First-principles data

Within PET-OMAD-S (machine-learned potential), Ti2B [Fd-3m] is found to have an enthalpy of formation of -0.25 eV atom⁻¹.